compound & system & theory & remark & result \\
\hline
a free-standing (001) film of 6 cation layers cut from polar orthorhombic (Pca21) Hf0.5Zr0.5O2 & polar axis c, Hf and Zr in alternate planes, with 1 NH3 taken up on each face per 26 Å² cell, faces named by its polarization as cut & PBEsol on r2SCAN+rVV10 geometries & not checked against measurements; the film left that phase as it relaxed, and what it became depends on the search & slab energy in excess of the bulk crystal and free NH$_{3}$ at 0 K, divided by the total area of both surfaces 0.752 J/m2; relative energy ΔE taking the bulk m-phase (P21/c) and isolated NH$_{3}$ at 0 K as zero 262.7 meV per cation \\
unsupported 8-cation-layer (101) slab cleaved from ferroelectric o-ZrO$_{2}$ (Pca21) & [001] polar axis, adsorbate-free, equilibrium in-plane lattice, areas and face polarity taken before relaxation & one-shot HSE06 on r2SCAN+rVV10 orbitals and geometries & not checked against measurements; the film left that phase as it relaxed, and what it became depends on the search & surface excess energy per unit area relative to the parent crystal, averaged over both sides 1.684 J/m2; ΔE vs. bulk monoclinic (P21/c) 549.5 meV per cation \\
unsupported 6-cation-layer (001) slab cleaved from ferroelectric o-HfO$_{2}$ (Pca21) & polar direction [001], NH$_{3}$ taken up on top and bottom (1 each per 26 Å² cell), faces identified by the polarization of the freshly cut slab & PBEsol on r2SCAN+rVV10 geometries & not checked against measurements; the film left that phase as it relaxed, and what it became depends on the search & slab energy in excess of the bulk crystal and free NH$_{3}$ at 0 K, divided by the total area of both surfaces 0.821 J/m2; relative energy ΔE taking the bulk m-phase (P21/c) and isolated NH$_{3}$ at 0 K as zero 283.7 meV per cation \\